Simulation summary

VCl4 + (CH3)3CNH2 → V((CH3)3CNH)Cl3 + HCl (protonolysis, gas phase) / PBE0-D3(BJ)//ωB97X-D3(BJ) (remark: the same calculation in ωB97M-V missed its lab check on transition metals' reaction enthalpies) / 298 K reaction enthalpy: -3.6 kJ mol⁻¹
(101) surface of α-cristobalite (SiO2) with 4.9 F nm⁻², one impact of a neutral 50 eV Ar atom, θ = 0°, impact point 0.1 Å from the uppermost Si atom, impact parameter 0.72 Å to an F at +1.3 Å and 0.10 Å to an Si at −0.1 Å relative to the top, Ts = 0 K, at the instant of maximum projectile force / r2SCAN+rVV10 on r2SCAN geometries (remark: not checked against measurements; one trajectory, not a mean) / potential energy V (zero for the slab at rest with the projectile far away): 14.18 eV
gas-phase ligand exchange MoOCl3 + CH3CH(CH3)OH → MoO(CH3CH(CH3)O)Cl2 + HCl / r2SCAN-D4//ωB97X-D3(BJ) (remark: the same calculation in ωB97M-V missed its lab check on activation energies; the saddle lies below the separated products) / Δ‡H at 298 K (doublet PES, referenced to separated reactants): -30.2 kJ mol⁻¹
hexagonal La2O3 (No. 164), substitutional Y impurity at the La site neighboring a substitutional Y impurity at the La site, charge +1, spin 1/2, about Cs symmetry, nucleus: O with 1 O at 2.36 Å, 2 Y at 2.56 Å and 4 La at 2.64 to 3.08 Å, with the most spin / DFT-HSE06 / l = 1 component of the spin population in the atom's PAW sphere: 0.508 electrons
titanium silicide TiSi2 (No. 70), free-standing (010) nanofilm (thickness 0.62 nm), 9-atomic-layer slab, a shortest and c longest, Si termination on both sides, each cut 0.72 Å above the next Ti plane, ordered O overlayer adsorbed on the top side at a coverage of 4.9 atoms nm⁻² / PBEsol on rescaled r2SCAN geometries (remark: not checked against measurements) / oxygen adsorption energy ΔE_ads per adatom (referenced to ½ O2, negative if favorable, without zero-point correction): -3.96 eV
amorphous Y2Si2O7, reaction Si-O + HF → Si-F + H-O of one molecule with one Si-O bond, at one 1.67 Å bond picked as typical, with the attacked Si bonded to 4 O, and the leaving O to 2 Si at an angle of 123° to the bond / PBE0-D3(BJ) on r2SCAN+rVV10 geometries (remark: the same calculation in r2SCAN+rVV10 missed its lab check on reaction energies; a learned potential made the glass; other bonds change too; the search is unsure in glasses with a metal) / energy change on reaction, starting from the free gas and the gas-free glass (negative when favoured): 0.27 eV
near-interfacial oxygen vacancy in the HfO2/GaN(0001) system, interface 2 between GaN (N face, (000-1)) and amorphous HfO2, 1.5 Å into the HfO2, 3 Hf nearest neighbours / DFT-HSE06 (remark: one site in one model; a nearby site is lower; a lower state of another sort isn't counted; the defect moves or rebonds away from this site; a lower structure may be missing; this method missed its lab check) / effective U for charge state +1: 1.92 eV
a Si dangling bond (backed by two Si and one O) with added H near the interface of SiO2 on Si(001) under 1.5% biaxial tension, 0.8 Å into the Si from interface 2 / DFT-r2SCAN (remark: one site in one model; a lower structure may be missing; the same calculation in HSE06 missed its lab check) / passivation reaction energy ΔEr (products minus reactants, H2 molecules as the atom reservoir, EF at mid-gap of Si): -1.06 eV
a 3-layer stack of MoSi2N4 in AbBcBbA BcCaCcB AbBcBbA stacking, sites lettered from the bottom, anions in capitals / optB86b-vdW (remark: not checked against measurements; this method probably binds layers somewhat too strongly) / interlayer binding energy per interface: 26.86 meV Å⁻²
AlN (P63mc), (0001) surface, wurtzite structure, 19.9 Å slab, with a stepped cut in a cell of 6.21 × 6.21 Å at 60°, on one of the slab's two faces, for the Al atom 0.61 Å below the outermost atom / DFT-r2SCAN (remark: may depend on the slab's thickness) / net Bader charge: 2.41 e / d_min(Al-N): 1.786 Å
amorphous 1:2:1 indium-gallium-zinc oxide, In atom (bonded to 6 O; to 5 O without the defect; 3.86 Å from the defect) at an O vacancy holding one H (charge +1; as H on metal; the missing O was bonded to 1 In and 2 Zn; nearest metals Zn at 1.9 Å, In at 1.9 Å, Zn at 1.9 Å, Ga at 3.5 Å and Ga at 3.7 Å) / DFT-r2SCAN (remark: not checked against measurements; a learned potential made the glass; includes a lasting rearrangement of the glass; without the cell's charged background, about 0.2 eV higher per unit of positive charge; with the core hole its sign may differ) / In 1s BE shift (initial state only) vs. mean In BE of the defect-free film: 0.69 eV / initial-state In 1s core-level binding energy shift relative to the same atom in the defect-free structure: 0.31 eV
monoclinic HfO2 (P21/c), S on O's site next to Ti on Hf's site, charge -1, spin 1/2, on the O site with 3 Hf at a mean 2.08 Å, about C1 symmetry, nucleus: S with 1 Ti at 2.31 Å and 2 Hf at 2.40 to 2.49 Å, part of the defect, 2.31 Å from the atom with the most spin / DFT-HSE06 (remark: the isotropic part lacks core polarization) / smallest-magnitude principal component of A(³³S): -6.16 MHz / ³³S A-tensor eigenvalue with the middle absolute value: -7.42 MHz / sulfur-33 hyperfine interaction principal value of greatest magnitude: -9.22 MHz